Calculated properties

Within optB88-vdW, CuBi2VO6 (#12) (using the CuBi2MnO6 cell parameters) is found to have a near-Fermi-level density of states (DOS, window half-width ≈ 0.2 eV) of 0.484 states/eV per atom, a DOS spin polarization near E_F of 25.19 % and a largest single-site spin moment (m_max) of 0.565 μ_B.
Within PBEsol, HfNbMo (#74) is found to have a near-Fermi-level density of states (DOS, window half-width ≈ 0.2 eV) of 0.976 states/eV per atom, a polycrystalline shear modulus in the Voigt-Reuss-Hill approximation of 60.68 GPa, an E_VRH of 163.8 GPa, an isotropically averaged Drude plasma energy of 4.711 eV, a direction-averaged resistivity scaling figure of merit (ρ_0λ) of 10.47 10⁻¹⁶ Ω m² and a Poisson's ratio (Voigt–Reuss–Hill average) of 0.350.
Within r2SCAN, CaZrBi2 (R-3m) (-1.2% uniaxial strain along [1-100]) is found to have a near-Fermi-level density of states (DOS, window half-width ≈ 0.2 eV) of 0.222 states/eV per atom, an average band velocity magnitude at E_F of 5.612 10⁵ m/s, a total energy per atom referenced to zero strain of 0.814 meV/atom and a uniaxial stress (tension positive) of -0.729 GPa.
Mg2ScAg (P4mm) was studied in HSE06, where its near-Fermi-level density of states (DOS, window half-width ≈ 0.2 eV) equals 0.379 states/eV per atom and its average band velocity magnitude at E_F equals 6.834 10⁵ m/s.
Mg6AuAg (#139) was studied in HISS+SOC, where its near-Fermi-level density of states (DOS, window half-width ≈ 0.2 eV) equals 0.256 states/eV per atom.
Within r2SCAN+rVV10, Mo2Ru3Ni (P3m1) (+1.5% shear strain between [11-20] and [1-100]) is found to have a near-Fermi-level density of states (DOS, window half-width ≈ 0.2 eV) of 1.005 states/eV per atom, a total energy per atom referenced to zero strain of 0.821 meV/atom and a shear stress τ of 1.328 GPa.
SrCuO2 (Cmcm) (-3% biaxial strain in the (010) plane, other dimensions held) was studied in optPBE-vdW (remark: doubtful: a missing or small moment may come from starting with too little spin, or none), where its near-Fermi-level density of states (DOS, window half-width ≈ 0.2 eV) equals 0.181 states/eV per atom.
Within vdW-DF-cx, V2AuCu (#123) is found to have a near-Fermi-level density of states (DOS, window half-width ≈ 0.2 eV) of 1.105 states/eV per atom and an average band velocity magnitude at E_F of 3.081 10⁵ m/s.
Within BEEF-vdW, Zr2CN (#51) is found to have a near-Fermi-level density of states (DOS, window half-width ≈ 0.2 eV) of 0.398 states/eV per atom.
Within r2SCAN+SOC, TaCo2Ni (#123) (using the TaRh2Ni cell parameters) is found to have a near-Fermi-level density of states (DOS, window half-width ≈ 0.2 eV) of 0.348 states/eV per atom, a largest single-site spin moment (m_max) of 0.871 μ_B and a maximum absolute site-resolved orbital moment m_orb of 0.037 μ_B.
Within rVV10, TaMo2S5Se (P3m1) is found to have a near-Fermi-level density of states (DOS, window half-width ≈ 0.2 eV) of 0.292 states/eV per atom.
Within HSE06, HfTa3Ga2N2 (#156) is found to have a near-Fermi-level density of states (DOS, window half-width ≈ 0.2 eV) of 0.293 states/eV per atom.
ZnScSe2 (P4/mmm) (on the lattice of MgScSe2) was studied in LDA, where its near-Fermi-level density of states (DOS, window half-width ≈ 0.2 eV) equals 0.416 states/eV per atom and its average band velocity magnitude at E_F equals 6.454 10⁵ m/s.
MoPdNi2Ge2 (#99) was studied in rMS-RPBEl, where its near-Fermi-level density of states (DOS, window half-width ≈ 0.2 eV) equals 0.825 states/eV per atom.
YNi2Ga (#166) was studied in r2SCAN, where its near-Fermi-level density of states (DOS, window half-width ≈ 0.2 eV) equals 0.584 states/eV per atom, its average band velocity magnitude at E_F equals 5.109 10⁵ m/s, its isotropically averaged Drude plasma energy equals 5.761 eV, its in-plane Drude plasma frequency equals 6.367 eV, its intraband plasma frequency ω_p (E ∥ c) equals 4.301 eV and its direction-averaged resistivity scaling figure of merit (ρ_0λ) equals 8.946 10⁻¹⁶ Ω m².
SrPtAl (P-62m) was studied in vdW-DF-cx, where its near-Fermi-level density of states (DOS, window half-width ≈ 0.2 eV) equals 0.496 states/eV per atom.